First-principles data

According to DD-PBE0 on HSE06 geometries, a defect pair of a calcium dopant on an aluminum site and the oxygen vacancy in alpha-Al2O3 (space group R-3c, No. 167) (charge +2, spin 1/2, about C1 symmetry, nucleus: O with 3 Al at 1.89 to 2.02 Å and 1 Ca at 2.78 Å, with the most spin) has an isotropic part of the ¹⁷O hyperfine tensor of -57.8 MHz, an anisotropic part b of the ¹⁷O hyperfine interaction (A∥ = a_iso + 2b) of -127 MHz, a quadrupolar coupling constant χ of oxygen-17 of -14.0 MHz and a net spin within the atom's Voronoi cell of 0.832 electrons.
According to r²SCAN on HSE06 geometries, a cobalt dopant on an yttrium site in cubic Y2O3 (charge +2, spin 3, on the Y site with 6 O at a mean 2.28 Å, about C1 symmetry, nucleus: O with 3 Y at 2.25 to 2.35 Å, 2.85 Å from the atom with the most spin) (remark: a lower, rearranged state exists; in a test radical the isotropic part was over 25% off the all-electron value) has an isotropic part of the ¹⁷O hyperfine tensor of -13.9 MHz and an anisotropic part b of the ¹⁷O hyperfine interaction (A∥ = a_iso + 2b) of -18.6 MHz.